DFT results

Q: What does GGA-PBEsol give for GaN4Y3 in P3m1?
A: The frequency of the lowest Γ-point optical mode (negative values denote imaginary frequencies) is 93.35 cm⁻¹.

Q: What does GGA-PBEsol give for ordered Sr0.5Ca0.5TaO3 in I-42m?
A: The volume per atom is 12.6 Å^3/atom.